vdW-DF3-opt2 run on trigonal Cd3SSe2 [#156], Ga atom occupying a Cd lattice site (site 3 of 6), sublattice concentration 1/18 (remark: doubtful: it includes the strain energy of another functional's geometry) finished: ΔE_sub = 0.56 eV
TM run on CrCoGe [P63/mmc], Si substituting for Ge, 1 in 12 (remark: doubtful: it includes the strain energy of another functional's geometry) finished: ΔE_sub = -0.59 eV
optPBE-vdW run on Heusler MnCo2Sn, Ni atom occupying a Co lattice site, sublattice concentration 1/16 (remark: doubtful: it includes the strain energy of another functional's geometry) finished: ΔE_sub = -0.13 eV
rVV10 run on hexagonal WAl5 [#182], Hg atom occupying an Al lattice site (site 1 of 3), sublattice concentration 1/30 (remark: doubtful: it includes the strain energy of another functional's geometry) finished: ΔE_sub = 2.09 eV
DFT (LDA) run on rhombohedral Sb4Te3 [#166], Br atom occupying a Te lattice site (3-fold site), sublattice concentration 1/12 (remark: doubtful: it includes the strain energy of another functional's geometry) finished: ΔE_sub = -0.71 eV
DFT-PBEsol run on andalusite (Al2SiO5), Ni atom occupying an Al lattice site (6-fold site), sublattice concentration 1/8 finished: ΔE_sub = 6.16 eV
DFT-PBEsol run on orthorhombic Mn5B2Ge [#69], O atom occupying a B lattice site, sublattice concentration 1/8 finished: ΔE_sub = 1.29 eV
DFT-PBEsol run on chalcopyrite MgSiAs2 [#122], Cu atom occupying a Si lattice site, sublattice concentration 1/10 finished: ΔE_sub = 2.26 eV
DFT-PBEsol run on Cd2Ge2P3As [C2], Si substituting for As, 1 in 4 (remark: doubtful) finished: ΔE_sub = 1.22 eV
BEEF-vdW run on tetragonal W6PtNi [#123], Fe atom occupying a Ni lattice site, sublattice concentration 1/4 (remark: doubtful: it includes the strain energy of another functional's geometry) finished: ΔE_sub = 0.55 eV
TM run on cubic HfCoPdIn [#216], Ni atom occupying a Pd lattice site, sublattice concentration 1/8 (remark: doubtful: it includes the strain energy of another functional's geometry) finished: ΔE_sub = 0.41 eV
DFT-PBEsol run on tetragonal TaNb2Rh3 [#123], W atom occupying a Ta lattice site, sublattice concentration 1/4 finished: ΔE_sub = 0.61 eV
DFT (LDA) run on cubic BaZrO3, Pd atom occupying a Zr lattice site, sublattice concentration 1/8 (remark: doubtful: it includes the strain energy of another functional's geometry) finished: ΔE_sub = 9.27 eV
N12 run on rhombohedral AgInSe2 [#166], Co atom occupying an In lattice site, sublattice concentration 1/7 (remark: doubtful: it includes the strain energy of another functional's geometry) finished: ΔE_sub = 0.57 eV
DFT (LDA) run on TiCr2 [Fd-3m], Hf substituting for Cr, 1 in 16 (remark: doubtful: it includes the strain energy of another functional's geometry) finished: ΔE_sub = 1.60 eV
DFT-PBEsol run on In2Te3, Al atom occupying an In lattice site (site 1 of 2) in a sheet, sublattice concentration 1/14 (remark: doubtful: the result may have an error that comes from the set-up or the analysis) finished: ΔE_sub = 0.22 eV